DFT results

Calculations on ZrMoN2 [P4/mmm] with MACE-MPA-0 (machine-learned potential) yield a bulk modulus of 283 GPa. With PBE+D3(BJ), we obtain for AuPbAlAs2 [Pmmm] a volume of 27.5 A^3/atom. Calculations on Mg7Nb [Fm-3m] with DFT (r2SCAN) yield a calculated energy band gap of 0.00 eV. Calculations on Li2MnCl4 [Fmmm] (biaxial ε_∥ = +1.5%, (001) plane) with DFT (PBEsol) yield a calculated energy band gap of 2.41 eV.